interstitial carbon at the asymmetric Σ27 grain boundary (1 -4 1)/(-11 -4 5) in body-centred cubic tungsten (35.4° misorientation) (site ranked 26 of 77 from the most stable by a learned potential, 0.78 solute atoms per nm²) was studied in PBEsol + Landauer transport (remark: the same calculation in r2SCAN missed its lab check on pure metals' clean boundaries), where its specific resistance added to the clean boundary's equals 0.082 fΩ m², its specific resistance equals 1.45 fΩ m², its mean electron reflection probability (incident from the (1 -4 1) grain) equals 58.0 %, its mean electron reflection probability (incident from the (-11 -4 5) grain) equals 57.2 % and its Landauer conductance per area equals 0.3980 ×10¹⁵ S/m².